DFT results

When monoclinic terbium oxyhydroxide (100) (top layer H, then 2 O) is calculated with r²SCAN, the displacement of surface hydrogen atoms away from the middle of the slab is -0.04 Å.
When the (001) surface of UIrGa5 (P4/mmm) (ending in half a plane of Ir over 2 Ga) is calculated with r²SCAN, the displacement of surface iridium atoms away from the middle of the slab is -0.68 Å.
We ran r²SCAN on inverse spinel iron(II,III) oxide (110) (top layer half a plane of FeO2, then Fe2O2) and found that its displacement of surface iron atoms away from the middle of the slab is -0.19 Å.
We ran r²SCAN on the (111) surface of CsCl-type CoSi (Pm-3m) (ending in half a plane of Co over Si) and found that its displacement of surface cobalt atoms away from the middle of the slab is -0.36 Å.
When the (001) surface of CsAgBr2 (Cmcm) (ending in CsAgBr2 over CsAgBr2) is calculated with r²SCAN+rVV10, the displacement of surface cesium atoms away from the middle of the slab is -0.14 Å and the displacement of surface silver atoms away from the middle of the slab is -0.11 Å.
We ran r²SCAN on epsilon-Fe5Al8 (100) (top layer 4 Al, then 2 Fe) and found that its displacement of surface aluminum atoms away from the middle of the slab is -0.09 Å.
We ran r²SCAN+rVV10 on the (010) surface of Zn5Te4S (Imm2) (ending in Zn over Te, Te, Zn and ZnS) and found that its displacement of surface zinc atoms away from the middle of the slab is -0.53 Å.
When CsK2 (10-11) (P63/mmc) (top layer half a plane of K, then 2 K) is calculated with r²SCAN, the displacement of surface potassium atoms away from the middle of the slab is -0.33 Å.
We ran r²SCAN+U on the (111) surface of β-Ni2As2O7 (C2/m) (ending in O over O and Ni) and found that its displacement of surface oxygen atoms away from the middle of the slab is -0.09 Å.
We ran r²SCAN on Li2CdSiO4 (120) (Pmn21) (top layer Li, then CdO, O and LiO2) and found that its displacement of surface lithium atoms away from the middle of the slab is -0.11 Å.
We ran r²SCAN on AgRh(SO4)2 (110) (C2/m) (top layer half a plane of O, then S, half a plane of O and 2 O) and found that its displacement of surface oxygen atoms away from the middle of the slab is -0.17 Å.
We ran r²SCAN on the (001) surface plane of sillimanite (Al2SiO5) (Pnma) (top layer AlSiO2, then 2 O) and found that its displacement of surface aluminum atoms away from the middle of the slab is -0.75 Å and its displacement of surface silicon atoms away from the middle of the slab is -0.93 Å.
When the (010) surface plane of NaNpO2(CO3) (Pmn21) (top layer NaO2, then O) is calculated with r²SCAN, the displacement of surface sodium atoms away from the middle of the slab is 0.12 Å and the displacement of surface oxygen atoms away from the middle of the slab is -0.07 Å.
When Ca3AlP3 (001) (Pnma) (top layer half a plane of Ca, then Ca) is calculated with r²SCAN, the displacement of surface calcium atoms away from the middle of the slab is -0.31 Å.
We ran r²SCAN on the (11-20) surface of Y3Pd4 (R-3) (ending in Pd over Y) and found that its displacement of surface palladium atoms away from the middle of the slab is -0.12 Å.
When the (10-1) surface of La2NiRuO6 (P21/c) (ending in 2 O over O) is calculated with r²SCAN, the displacement of surface oxygen atoms away from the middle of the slab is -0.21 Å.
When Ba3Ag (001) (Cmcm) (top layer Ba, then BaAg) is calculated with r²SCAN, the displacement of surface barium atoms away from the middle of the slab is -0.19 Å.
When the (0001) surface of TlSbTe2 (R-3m) (ending in half a plane of Tl over Te) is calculated with r²SCAN+rVV10, the displacement of surface thallium atoms away from the middle of the slab is -0.28 Å.
When Chevrel phase InMo6S8 (01-12) (top layer S, then half a plane of S and Mo) is calculated with r²SCAN, the displacement of surface sulfur atoms away from the middle of the slab is 0.12 Å.
We ran r²SCAN on AgPSe (011) (Pnma) (top layer AgP, then Se) and found that its displacement of surface phosphorus atoms away from the middle of the slab is -0.20 Å and its displacement of surface silver atoms away from the middle of the slab is -0.69 Å.
We ran r²SCAN on Zn2InGaO5 (10-12) (P63/mmc) (top layer half a plane of O, then O, half a plane of Ga, Zn, half a plane of O and O) and found that its displacement of surface oxygen atoms away from the middle of the slab is 0.69 Å.
We ran r²SCAN on the (010) surface plane of zinc molybdate (ZnMoO4) (P-1) (top layer O, then 2 O and Mo) and found that its displacement of surface oxygen atoms away from the middle of the slab is 0.33 Å.
When EuBi2S4 (001) (Pnma) (top layer S, then BiS) is calculated with r²SCAN, the displacement of surface sulfur atoms away from the middle of the slab is -0.18 Å.
We ran r²SCAN on ordered Mg0.5Cd0.5O (10-17) (R-3m) (top layer half a plane of Cd, then O) and found that its displacement of surface cadmium atoms away from the middle of the slab is -0.06 Å.
When Cs3NaPt2(CN)8·3H2O (11-1) (C2/c) (top layer N, then C, NH, Cs (out of CsC), C, H, Pt (out of PtN), half a plane of C2O2, N (out of PtN), C (out of CsC), Cs, N and H) is calculated with r²SCAN+rVV10, the displacement of surface nitrogen atoms away from the middle of the slab is -0.07 Å.
We ran r²SCAN on UTcC2 (100) (Pnma) (top layer UTc, then C) and found that its displacement of surface uranium atoms away from the middle of the slab is -0.08 Å and its displacement of surface technetium atoms away from the middle of the slab is -0.29 Å.
When Na5VO5 (010) (Pbcm) (top layer O, then O and 3 Na) is calculated with r²SCAN, the displacement of surface oxygen atoms away from the middle of the slab is -0.05 Å.
We ran r²SCAN on SrRh2Ge2 (101) (I4/mmm) (top layer half a plane of Sr, then Rh) and found that its displacement of surface strontium atoms away from the middle of the slab is -0.12 Å.
We ran r²SCAN on CsKMo3O10 (010) (P-1) (top layer K, then O) and found that its displacement of surface potassium atoms away from the middle of the slab is -0.44 Å.
When InNbF6 (100) (Fm-3m) (top layer F, then InNbF4) is calculated with r²SCAN, the displacement of surface fluorine atoms away from the middle of the slab is -0.31 Å.
When VNi4P16 (001) (C2/c) (top layer half a plane of V, then P) is calculated with r²SCAN, the displacement of surface vanadium atoms away from the middle of the slab is -0.32 Å.
We ran r²SCAN on Sc8C4N (0001) (R-3m) (top layer half a plane of N, then 3 Sc) and found that its displacement of surface nitrogen atoms away from the middle of the slab is -0.49 Å.